DFT results

| Compound | Space group | Method | Density [g/cc] | DOS at EF [per eV per atom] |
|---|---|---|---|---|
| PdRh₂Hf | P4/mmm | DFT (PBEsol) | 13.60 | 0.85 |